Computed values

Formula  Case  Theory  Remark  Result
otherwise H-covered Si(110)  reaction SnH3* → SnH* + H2(g) (elimination from an adsorbed fragment; the group's H leaves with one of its own H atoms) at two bonded surface atoms (Si-SnH3 and Si-H), 1.25 nm² cell  transition-state theory on rev-vdW-DF2//r2SCAN+rVV10  not checked against measurements; a higher saddle may lie on the way; the surface rearranged as it relaxed  log k (base 10, s⁻¹), 400 °C 5.1; log k (base 10, s⁻¹), 600 °C 7.0; log k (base 10, s⁻¹), 800 °C 8.2; log k (base 10, s⁻¹), 1000 °C 9.0
Mo(110) with 3.6×10¹⁴ cm⁻² O adsorbed on the terrace  etch step *MoO2 + *O → MoO3(g) (the Mo is an adatom, and takes O from the terrace), simulation cell with a 1.12 nm² cross-section parallel to the surface  transition-state theory on RPBE//r2SCAN+rVV10  not checked against measurements; a lower path may exist; its electronic state is in doubt; the products lie above the transition state  base-10 logarithm of the rate constant over the barrier, in s⁻¹, at 25 °C -9.2; base-10 logarithm of the rate constant over the barrier, in s⁻¹, at 250 °C 0.5; base-10 logarithm of the rate constant over the barrier, in s⁻¹, at 600 °C 5.6
Ge(001)-(2×1):H  reaction H* + H* → H2(g) (recombinative desorption; both atoms leave one Ge atom) with both atoms from the first of two neighbouring top atoms that aren't dimerised (GeH-H and GeH-H), cell cross-section 2.56 nm² parallel to the surface  transition-state theory on RPBE//r2SCAN+rVV10  r2SCAN+rVV10 missed its lab check on barriers  log k (base 10, s⁻¹), 300 °C 0.6; log k (base 10, s⁻¹), 400 °C 2.5; log k (base 10, s⁻¹), 500 °C 4.0
α-cristobalite SiO2(101) with 4.9 single silanols per nm²  reaction O-AlMe(OiPr)* + O3 → O-Al(OiPr)(OOOMe)* (oxidant's insertion; following O-H* + AlMe2(OiPr) → O-AlMe(OiPr)* + CH4; the grafted Al is bonded to one O and one OH of the surface), 1.63 nm² cell  transition-state theory on r2SCAN+rVV10  not checked against measurements; a barrierless path may exist; a lower path may exist; one determinant describes ozone poorly  log10(k/s⁻¹) from the adsorbed state at 300 °C 11.2; log10(k/s⁻¹) from the adsorbed state at 400 °C 11.3